formula  system  functional  remark  result
acid hydrolysis of the Si–O bond in the low-k organosilicate cluster model Si(CH₃)(OH)₂-OSiH₃ by aqueous H₃O⁺  1 M etchant, 6 more waters treated explicitly, associative channel  LC-ωPBE-D3(BJ)/SMD//B3LYP-D4  this method missed its lab check; probably too high, as the hydronium must stay beside the bond  Gibbs free energy of the reactant complex relative to the separated reactants at 25 °C 17.6 kJ/mol; relative Gibbs energy of TS1 (Si-O bond forming and H transfer, 25 °C, separated reactants taken as zero) 73.6 kJ/mol; Gibbs free energy of the intermediate (adduct) relative to the separated reactants at 25 °C 74.0 kJ/mol; ΔG of TS2 vs. separated reactants (Si–O cleavage, 25 °C) 78.6 kJ/mol; G(product complex) − G(separated reactants) at 25 °C 38.7 kJ/mol
one Se atom on free-standing graphene with a divacancy rebuilt as three pentagons and three heptagons  -  HSE06-D3(BJ) on r2SCAN+rVV10 geometries  r2SCAN+rVV10 missed the one such barrier measured; bonds of the sheet break open; the atom probably desorbs more easily than it passes; partly strain, at r2SCAN+rVV10's lattice constant  penetration barrier through the sheet from the landing site 4.56 eV
amorphous Al₂O₃ (bare surface)  one impact of a neutral 5 eV H atom, normal incidence, impact line 0.79 Å from an O atom 0.6 Å below the top and 0.88 Å from an Al atom 1.2 Å below the top, slab at 0 K, at peak force on the projectile  r2SCAN+rVV10 on r2SCAN geometries  not checked against measurements; one trajectory, not a mean; a learned potential made the glass  potential energy U, with U = 0 for the slab at rest and the projectile infinitely far away 4.13 eV
amorphous HfO₂ loaded with 15.1 nm⁻² HF, starting from the bare surface  recoil ejection of HfF3 from the surface, center-of-mass impulse on HfF₃ along the outward normal, with its Hf atom 1.54 Å below the highest atom and 3 Hf-F bonds to the substrate, cell area 1.19 nm², T = 0 K  r²SCAN  a learned potential made the glass  average Hf-F bond length to the surface before the kick 2.07 Å; average length of the Hf-F bonds within the group before the kick 1.94 Å; sum of Bader charges over the group's atoms prior to recoil 0.64 e; pre-recoil Bader charge QB of the Hf that receives the kick 2.79 e; average net atomic charge (Bader) per F atom bonded to it before the recoil is applied -0.75 e
amorphous In₂O₃  In atom (bonded to 6 O; 3.17 Å from the defect) at interstitial H (charge -1; as a hydroxyl; nearest metals In at 2.6 Å, In at 2.7 Å, In at 2.9 Å, In at 3.2 Å and In at 3.2 Å)  LAK on r2SCAN geometries  such values missed their lab check, which had only other elements; a learned potential made the glass; metals trap two of the electrons, and in HSE06 such forms are almost never as stable as charge +1; includes a lasting rearrangement of the glass  ¹¹⁵In NQCC (C_Q) -132 MHz
gallium mononitride (GaN)  complex formed by a beryllium-on-gallium substitution and a fluorine interstitial (Be_Ga–Fᵢ), net charge 0 e  r²SCAN  -  Bader charge of one N atom 1.9 Å from the defect center -1.70 e; 2-atom average of the N net atomic charge (Bader) at 2.1 Å from the defect center -1.77 e; Bader charge of one N atom 2.2 Å from the defect center -0.82 e; Bader charge of one Ga atom 2.9 Å from the defect center 1.62 e; Bader charge of one N atom 3.0 Å from the defect center -1.59 e; 2-atom average of the Ga net atomic charge (Bader) at 3.1 Å from the defect center 1.64 e
reaction Al(CH3)* → Al* + CH3* on Al/Cu-terminated θ-CuAl2(101)  -  harmonic transition-state theory on rev-vdW-DF2  this method missed its lab check on barriers  log10(kf/s⁻¹) at 200 °C 3.6; log10(kf/s⁻¹) at 300 °C 5.0; log10(kf/s⁻¹) at 400 °C 6.0; log10 of the reverse rate constant in s⁻¹ at 300 °C, per site at unit coverages 6.3
indium monophosphide (InP)  complex formed by a beryllium-on-indium substitution and a magnesium-on-indium substitution (BeIn–MgIn), charge 0, atom: Be with 4 P at 2.16 to 2.21 Å, part of the defect  r2SCAN ΔSCF  such values missed their lab check, which had only other elements; one k-point can split like atoms by about 0.3 eV  Be 1s binding energy minus that of beryllium substituting for indium in charge state -1 0.08 eV
In-Ga-O in the amorphous phase (In:Ga at. ratio 2:1)  O atom (neighbours Ga at 1.80 Å (which has 4 O), In at 2.05 Å (6 O), In at 2.11 Å (6 O)), defect-free cell from quench 1, reconstructed into a lower-energy geometry, 1 eV spectral smearing, energy scale anchored to the experimental peak of ZnO  LAK with a full core hole on r2SCAN geometries  not checked against measurements; a learned potential made the glass  X-ray absorption cross-section σ at O K-edge peak 1 of 2 0.98 Mb; O K-edge absorption cross section at the 2nd of 2 peaks 0.90 Mb
Ge DB (Ge_2Si back-bonded) near SiO₂/relaxed Si₀.₂₅Ge₀.₇₅(001)  0.5 Å into the Si0.25Ge0.75 from interface 2, total charge 0, reaction: Ge-H + HF → Ge-F + H2  r²SCAN  one path at one site in one model; not checked against measurements  barrier for the forward reaction 1.58 eV
bare Ge(100) slab with p(2×2) dimer buckling  Zr atom (bonded to 4 Cl, and to Ge of the surface) of intact adsorbed ZrCl4, coverage 0.78 × 10¹⁴ cm⁻²  HSE06 ΔSCF on r2SCAN+rVV10 geometries  not checked against measurements; less sure, as electrons probably drifted into a level that the hole pulls down; less sure for a transition metal in a compound  Zr 3d5/2 XPS peak shift in binding energy, referenced to Zr with 4 bonded Cl neighbours in ZrCl₄ vapour -3.21 eV
AlMe2(OiPr) adsorbed on bare β-Si3N4(0001)  intact molecule, surface coverage 0.67 nm^-2  RPBE-D3//r2SCAN+rVV10  not checked against measurements; counts from the monomer, though the vapour can be largely dimers; the surface is metastable, as it has a lower form; at best metastable, as a reacted form is lower in r2SCAN+rVV10  E_ads (negative for stable adsorption) -4.61 eV
Sr adatom on free-standing O-doped 1H-WS₂ monolayer (one upper-face S replaced by O)  -  HSE06+rVV10 on r2SCAN+rVV10 geometries  the same calculation in r2SCAN+rVV10 missed its lab check  E_ads at the most favorable site, referenced to the isolated atom, positive for binding 1.78 eV; ETS (through-sheet penetration, free atom = 0) 7.28 eV; energy at the most stable site relative to an adatom on the pristine sheet -0.74 eV; energy change from an adatom on the pristine sheet to the transition state for crossing the sheet 8.33 eV
Al-site Hf near the a-HfO₂/a-Al₂O₃ interface  1.1 Å into the amorphous Al2O3 from interface 1, at a site bonded to 5 O, Fermi level at the VBM of amorphous HfO2, against hcp Hf and fcc Al  r²SCAN  one site in one model; not checked against measurements  ΔEf, charge state +1 -3.66 eV; ΔEf, charge state 0 0.73 eV
reaction MoF₅* + H* → MoF₄* + HF* on Si-terminated Mo₃Si(110) precovered with 14.8 H per nm²  supercell area of 1.35 nm²  harmonic transition-state theory on r2SCAN+rVV10//rev-vdW-DF2  the same calculation in rev-vdW-DF2 missed its lab check on clean surfaces' barriers; the layer rearranges into a higher form than its reference, and a lower one may exist; it may split as it lands; only an estimate, as no saddle converged; may be too fast, as any rise to the separated fragments isn't counted  log10 of the forward rate constant in s⁻¹ at 200 °C, per site at unit coverages -7.1; log10 of the forward rate constant in s⁻¹ at 300 °C, per site at unit coverages -3.4; log10 of the forward rate constant in s⁻¹ at 400 °C, per site at unit coverages -0.7
oxygen interstitial close to the amorphous Al₂O₃/amorphous In₃GaZn₂O₈ interface  5.0 Å deep in the a-Al₂O₃ layer measured from interface 2, with bonds to 2 Al and 1 O when charged 0, and to 3 Al when charged -2  HSE  one site in one model; a metastable level; its depth differs with its charge; this method missed its lab check; includes rebonding  configuration coordinate displacement ΔQ for the 0/-1 transition 9.9 amu^½ Å